First-principles data

CuCrHfS4 [P2] was studied in r2SCAN, where its electron density-of-states effective mass equals 1.2 mₑ, its effective DOS N_c (T = 300 K) equals 3.4e+19 cm⁻³, its splitting between the lowest CB and the next like-spin CB equals 0.02 eV, its effective mass of a hole (m*_h) equals 1.2 mₑ, its hole DOS effective mass equals 2.1 mₑ and its VB effective density of states at 300 K equals 7.5e+19 cm⁻³.
C4H3N3 [Pc] was studied in r2SCAN+rVV10, where its electron density-of-states effective mass equals 7.5 mₑ, its effective DOS N_c (T = 300 K) equals 5.1e+20 cm⁻³, its CB1–CB2 separation equals 0.00 eV, its effective mass of a hole (m*_h) equals 12 mₑ, its hole DOS effective mass equals 13 mₑ and its VB effective density of states at 300 K equals 1.2e+21 cm⁻³.
MnTiWO6 [P-31c] was studied in r2SCAN+U, where its electron density-of-states effective mass equals 7.2 mₑ, its effective DOS N_c (T = 300 K) equals 4.9e+20 cm⁻³, its splitting between the lowest CB and the next like-spin CB equals 0.01 eV, its effective mass of a hole (m*_h) equals 3.6 mₑ, its hole DOS effective mass equals 9.6 mₑ and its VB effective density of states at 300 K equals 7.5e+20 cm⁻³.
Within r2SCAN, cesium potassium mercury fluoride (Cs3K3HgF8) [R-3m, rhombohedral] is found to have an electron density-of-states effective mass of 0.88 mₑ, an effective DOS N_c (T = 300 K) of 2.1e+19 cm⁻³, a CB1–CB2 separation of 1.97 eV, a hole DOS effective mass of 33 mₑ, a VB effective density of states at 300 K of 4.8e+21 cm⁻³ and a valence-band separation E_v1 − E_v2 of 0.00 eV.
Bi1 Sb3 Se6 [P2_1/m, monoclinic] was studied in r2SCAN+rVV10, where its electron density-of-states effective mass equals 0.37 mₑ, its effective DOS N_c (T = 300 K) equals 5.5e+18 cm⁻³, its CB1–CB2 separation equals 0.18 eV, its effective mass of a hole (m*_h) equals 0.71 mₑ, its hole DOS effective mass equals 1.2 mₑ and its VB effective density of states at 300 K equals 3.3e+19 cm⁻³.
Cd1 Cl1 Sb1 Se2 [C2/m, monoclinic] was studied in r2SCAN+rVV10, where its electron density-of-states effective mass equals 0.37 mₑ, its effective DOS N_c (T = 300 K) equals 5.7e+18 cm⁻³, its CB1–CB2 separation equals 0.57 eV, its effective mass of a hole (m*_h) equals 0.85 mₑ, its hole DOS effective mass equals 2.1 mₑ and its VB effective density of states at 300 K equals 7.5e+19 cm⁻³.
Within r2SCAN+rVV10, Sc2Te3 [C2/c] is found to have an electron density-of-states effective mass of 0.52 mₑ, an effective DOS N_c (T = 300 K) of 9.3e+18 cm⁻³, a CB1–CB2 separation of 0.84 eV, an effective mass of a hole (m*_h) of 0.25 mₑ, a hole DOS effective mass of 0.26 mₑ and a VB effective density of states at 300 K of 3.2e+18 cm⁻³.
Within r2SCAN+rVV10, C14H13PS [P2_1, monoclinic] is found to have an electron density-of-states effective mass of 3.5 mₑ, an effective DOS N_c (T = 300 K) of 1.6e+20 cm⁻³, a CB1–CB2 separation of 0.02 eV, an effective mass of a hole (m*_h) of 13 mₑ, a hole DOS effective mass of 15 mₑ and a VB effective density of states at 300 K of 1.5e+21 cm⁻³.
Within r2SCAN+U, nickel molybdenum fluoride (NiMoF6) [R-3, rhombohedral] is found to have an electron density-of-states effective mass of 18 mₑ, an effective DOS N_c (T = 300 K) of 1.9e+21 cm⁻³, a splitting between the lowest CB and the next like-spin CB of 1.74 eV, a spin splitting between the conduction band edges of 1.14 eV, an effective mass of a hole (m*_h) of 15 mₑ and a hole DOS effective mass of 16 mₑ.
Au1 Ge1 In1 S3 [Cmcm, orthorhombic] was studied in r2SCAN, where its electron density-of-states effective mass equals 0.33 mₑ, its effective DOS N_c (T = 300 K) equals 4.8e+18 cm⁻³, its CB1–CB2 separation equals 0.08 eV, its effective mass of a hole (m*_h) equals 0.52 mₑ, its hole DOS effective mass equals 0.98 mₑ and its VB effective density of states at 300 K equals 2.4e+19 cm⁻³.
Within r2SCAN, Ac6CmO12 [R-3, rhombohedral] is found to have an electron density-of-states effective mass of 4.5 mₑ, an effective DOS N_c (T = 300 K) of 2.4e+20 cm⁻³, a splitting between the lowest CB and the next like-spin CB of 0.00 eV, a spin splitting between the conduction band edges of 1.74 eV, an effective mass of a hole (m*_h) of 7.2 mₑ and a hole DOS effective mass of 13 mₑ.
C12H12N4 [C2/c] was studied in r2SCAN+rVV10, where its electron density-of-states effective mass equals 3.1 mₑ, its effective DOS N_c (T = 300 K) equals 1.4e+20 cm⁻³, its CB1–CB2 separation equals 0.24 eV, its effective mass of a hole (m*_h) equals 2.3 mₑ, its hole DOS effective mass equals 2.8 mₑ and its VB effective density of states at 300 K equals 1.2e+20 cm⁻³.
Within r2SCAN+rVV10, Tl4NpTe4 [C2/m] is found to have an electron density-of-states effective mass of 5.3 mₑ, an effective DOS N_c (T = 300 K) of 3.1e+20 cm⁻³, a splitting between the lowest CB and the next like-spin CB of 0.02 eV, an effective mass of a hole (m*_h) of 0.73 mₑ, a hole DOS effective mass of 0.92 mₑ and a VB effective density of states at 300 K of 2.2e+19 cm⁻³.
Within r2SCAN, B2 Gd1 K3 O6 [Pnnm, orthorhombic] is found to have an electron density-of-states effective mass of 0.40 mₑ, an effective DOS N_c (T = 300 K) of 6.4e+18 cm⁻³, a splitting between the lowest CB and the next like-spin CB of 0.68 eV, a spin splitting between the conduction band edges of 0.05 eV, an effective mass of a hole (m*_h) of 2.4 mₑ and a hole DOS effective mass of 3.1 mₑ.
Within r2SCAN, Ag2In2SnS6 [C2/m] is found to have an electron density-of-states effective mass of 2.0 mₑ, an effective DOS N_c (T = 300 K) of 7.3e+19 cm⁻³, a CB1–CB2 separation of 0.91 eV, an effective mass of a hole (m*_h) of 0.67 mₑ, a hole DOS effective mass of 2.0 mₑ and a VB effective density of states at 300 K of 7e+19 cm⁻³.
potassium lutetium double molybdate (KLuMo2O8) [Pbcn, orthorhombic] was studied in r2SCAN, where its electron density-of-states effective mass equals 5.2 mₑ, its effective DOS N_c (T = 300 K) equals 3e+20 cm⁻³, its CB1–CB2 separation equals 0.00 eV, its effective mass of a hole (m*_h) equals 3.3 mₑ, its hole DOS effective mass equals 7.1 mₑ and its VB effective density of states at 300 K equals 4.7e+20 cm⁻³.